Formula, Space group, Functional, Result
Sc2Pd3Sn2, R3m, PBEsol, bulk modulus B0 121 GPa
Hf₃CdN₄, "Pm3̄m, #221", PET-OMAD-S (machine-learned potential), GH 149.5 GPa; polycrystalline Young's modulus (Hill) 372.5 GPa; elastic constant C11 487.9 GPa; elastic constant C12 122.2 GPa; elastic constant C44 130.7 GPa; Poisson's ratio (Voigt–Reuss–Hill average) 0.246